First-principles data

crystal  space group  system  method  remark  isotropic ¹³C hyperfine coupling a [MHz]  axial ¹³C hyperfine coupling b (A∥ = a + 2b) [MHz]  net spin on the atom (in its Voronoi cell) [electrons]
cubic diamond (C)  -  C$_{i}$–C$_{i}$, charge +1, spin 1/2, about C2h symmetry, nucleus: C with 4 C at 1.55 to 1.65 Å, 2.4 Å from the atom with the most spin, mean of 2 alike  PBEsol on HSE06 geometries  not a gapped ground state in this method  28.2  0.97  0.012
4H-SiC  P6$_3$mc, hexagonal  B$_{Si}$–O$_{C}$, 4H polytype, charge 0, spin 1/2, on the hexagonal site of C and the quasi-cubic site of Si, about Cs symmetry, nucleus: C with 4 Si at 1.88 to 1.90 Å, 4.4 Å from the atom with the most spin, mean of 2 alike  PBEsol on HSE06 geometries  -  21.8  0.70  0.010
Si  -  C$_{Si}$–F$_{i}$, charge 0, spin 1/2, about Cs symmetry, nucleus: C with 4 Si at 1.95 to 2.01 Å, part of the defect, 1.95 Å from the atom with the most spin  DD-PBE0 on HSE06 geometries  this charge is never the stable one; probably depends on the cell's size  79.2  0.63  0.029
monoclinic ZrO$_2$  -  C$_{O}$–v$_{O}$, charge -1, spin 1/2, on the O site with 4 Zr at a mean 2.21 Å and the O site with 3 Zr at a mean 2.09 Å, about C1 symmetry, nucleus: C with 4 Zr at 2.10 to 2.19 Å, part of the defect, 4.38 Å from the atom with the most spin  PBEsol on HSE06 geometries  -  -0.51  2.84  0.047